DFT results

r2SCAN+U+rVV10 predicts that CrCs5Cl8 [Cmmm, No. 65] has an effective density of valence states at 300 K of 6.9e+20 per cm³, a distance to the next valence band of its spin of 0.00 eV and a distance to the valence top of the other spin of 0.07 eV.
r2SCAN+U predicts that CrMnLaSr3O8 [Amm2, No. 38] has an effective density of valence states at 300 K of 1.7e+20 per cm³, a distance to the next valence band of its spin of 0.27 eV and a distance to the valence top of the other spin of 1.11 eV.
r2SCAN+rVV10 predicts that OsCuTlCl6 [C2, No. 5] has an effective density of valence states at 300 K of 1.8e+20 per cm³, a distance to the next valence band of its spin of 0.12 eV and a distance to the valence top of the other spin of 0.33 eV.
r²SCAN predicts that TaNbP3O12 [R3c, No. 161] has an effective density of valence states at 300 K of 9.7e+19 per cm³ and a distance to the next valence band of its spin of 0.10 eV.